La2Ti2O7 [Cmc21, No. 36], vanadium incorporated on the Ti sublattice (site 2 of 2), 1 of 8 replaced | GGA-PBEsol | net spin moment of the cell: 1 μB | largest spin moment on one atom: 0.587 μB
SnSiC2 [P3m1, No. 156], Bi incorporated on the Sn sublattice (Bi_Sn) (site 3 of 3), Bi doping level: 16.7% | GGA-PBE | net spin moment of the cell: 1 μB | largest spin moment on one atom: 0.240 μB